DFT results

Compound & Symmetry & Case & Method & Remark & Result \\
\hline
ordered Sn$_{0.125}$Si$_{0.875}$C & Cm & uniaxial [001] strain of -3% & PBE & - & calculated band gap 1.50 eV \\
BiSbS$_{3}$ & - & sheet & HSE06 & - & calculated direct gap E$_{g}$,dir 1.686 eV \\
Ta$_{3}$B$_{2}$Si & P-3m1 & - & PBEsol & - & density of electronic states g(E) within roughly 0.2 eV on either side of the Fermi level 0.371 states/eV per atom \\
BiSbTe3 & - & sheet, -0.75% biaxial strain in its plane & PBEsol & - & E(ε) − E(0) 0.868 meV/atom; avg. in-plane σ$_{2D}$ (tension > 0) -0.572 N/m \\
ordered HgSe$_{0.8}$Te$_{0.2}$ & I-4m2 & uniaxial [100] strain of +1% & PBEsol & - & V/N 30.2 Å^3/atom \\
4H-Ge & - & -2% biaxial strain parallel to (0001) & r2SCAN & - & E(ε) − E(0) 10.83 meV/atom; average in-plane normal stress (+ tensile, − compressive) -4.054 GPa \\
TaS$_{2}$ & - & sheet & PBEsol & - & workfunction 5.98 eV \\
YScN2 & P4/mmm & - & LDA & without LO-TO splitting & top zone-centre optical mode 542 cm⁻¹ \\